Computed values

Q: What does optPBE-vdW give for ordered Ta0.125Nb1.875C (Cm, No. 8)?
A: The density of states within about 0.4 eV of the Fermi level is 0.477 states/eV per atom.

Q: What does r2SCAN+SOC give for Bi incorporated on the Sn sublattice (site 3 of 3) in MgLa2Pt3Sn4 intermetallic (C222, No. 21) (1 in 12)?
A: The density of states within about 0.4 eV of the Fermi level is 0.356 states/eV per atom.

Task: estimate the DFT-HSE06 result for BaMg6Au4 intermetallic (P-6m2, No. 187).
Answer: density of states within about 0.4 eV of the Fermi level 0.386 states/eV per atom

Q: What does BEEF-vdW give for a neutral Ta vacancy (site 2 of 2) in NaSr2Ta3O9 (sodium strontium tantalum oxide) (P-3m1, No. 164) (30-atom cell)?
A: The density of states within about 0.4 eV of the Fermi level is 0.386 states/eV per atom.

Q: What does MS1 give for Au incorporated on the Ni sublattice (site 1 of 3) in Ni7Sn intermetallic (P-6m2, No. 187) (1 in 21)?
A: The density of states within about 0.4 eV of the Fermi level is 0.675 states/eV per atom, the spin polarisation near the Fermi level is -42.99 %, the net spin moment of the cell is 12.17 μB and the largest spin moment on one atom is 0.955 μB.

Q: What does r2SCAN-L give for Hf12Al3Sn intermetallic (P4/mmm, No. 123)?
A: The density of states within about 0.4 eV of the Fermi level is 0.866 states/eV per atom.

Q: What does DFT-PBEsol give for BaGa2Si2 (barium gallium silicide) (Cmcm, No. 63)?
A: The density of states within about 0.4 eV of the Fermi level is 0.198 states/eV per atom.

Task: estimate the optPBE-vdW result for Cs3KNiO4 (cesium potassium nickel oxide) (Cm, No. 8).
Answer: density of states within about 0.4 eV of the Fermi level 0.659 states/eV per atom, spin polarisation near the Fermi level -76.60 % and largest spin moment on one atom 0.840 μB

Task: estimate the DFT-HSE06 result for LaY4In5 intermetallic (P4/mmm, No. 123).
Answer: density of states within about 0.4 eV of the Fermi level 0.440 states/eV per atom

Q: What does DFT-r2SCAN give for Zr2PdNi3Al2 intermetallic (P3m1, No. 156)?
A: The density of states within about 0.4 eV of the Fermi level is 0.576 states/eV per atom.

Q: What does DFT-PBEsol give for Hf2BN (Cmcm, No. 63)?
A: The density of states within about 0.4 eV of the Fermi level is 0.276 states/eV per atom.

Task: estimate the DFT-r2SCAN result for Pt3Pd3Zn intermetallic (P6_3/m, No. 176).
Answer: density of states within about 0.4 eV of the Fermi level 1.226 states/eV per atom

Q: What does DFT-r2SCAN give for a neutral Nb-on-Hf antisite in Hf2NbAl (P4/mmm) (32-atom cell)?
A: The density of states within about 0.4 eV of the Fermi level is 0.870 states/eV per atom.

Task: estimate the r2SCAN+rVV10 result for D019 Fe3Sn (P6_3/mmc, No. 194).
Answer: density of states within about 0.4 eV of the Fermi level 0.537 states/eV per atom, spin polarisation near the Fermi level -30.08 % and largest spin moment on one atom 2.768 μB
Experiment gives it an ordered moment of 2.27 μB (D0_19, for Fe, 77 K).

Q: What does rev-vdW-DF2 give for a neutral La vacancy (20-fold site) in La3Pt7Ag2 intermetallic (C2/m, No. 12) (36-atom cell)?
A: The density of states within about 0.4 eV of the Fermi level is 0.561 states/eV per atom.

Q: What does r2SCAN+SOC give for Zr incorporated on the Nb sublattice in Hf2NbSb (hafnium niobium antimonide) (P4/mmm, No. 123) (1 in 8)?
A: The density of states within about 0.4 eV of the Fermi level is 0.657 states/eV per atom.

Task: estimate the DFT-PBEsol result for Cu incorporated on the Co sublattice in ScCoIn5 intermetallic (P4/mmm, No. 123) (1 in 4).
Answer: density of states within about 0.4 eV of the Fermi level 0.442 states/eV per atom

Q: What does DFT-PBEsol give for Li incorporated on the Zn sublattice in HfCu4Zn4 intermetallic (I4/mmm, No. 139) (1 in 12)?
A: The density of states within about 0.4 eV of the Fermi level is 0.331 states/eV per atom.

Q: What does r2SCAN+SOC give for a neutral Pd vacancy (site 5 of 6) in Pd15AuIn4 intermetallic (P4/mmm, No. 123) (40-atom cell)?
A: The density of states within about 0.4 eV of the Fermi level is 0.739 states/eV per atom.

Task: estimate the vdW-DF3-opt1 result for LiBa3Ru2O9 (lithium barium ruthenium oxide) (P-3m1, No. 164).
Answer: density of states within about 0.4 eV of the Fermi level 0.622 states/eV per atom

Q: What does DFT-r2SCAN give for neutral Ta on the Co site (next to 2 Co, 2 Ir, 6 Ru and 2 Ta) in TaRu3IrCo3 intermetallic (P-4m2, No. 115) (32-atom cell)?
A: The density of states within about 0.4 eV of the Fermi level is 1.081 states/eV per atom.

Q: What does DFT-PBEsol give for Mn2AlSi (manganese aluminum silicide) (P4/mmm, No. 123)?
A: The density of states within about 0.4 eV of the Fermi level is 0.912 states/eV per atom, the spin polarisation near the Fermi level is -56.57 % and the largest spin moment on one atom is 1.243 μB.

Task: estimate the GAM result for Ag8Al7Sn (Cm) (far pair).
Answer: density of states within about 0.4 eV of the Fermi level 0.286 states/eV per atom

Q: What does DFT-HSE06 give for IrGe4 (iridium germanide) (P3_121, No. 152)?
A: The density of states within about 0.4 eV of the Fermi level is 0.173 states/eV per atom.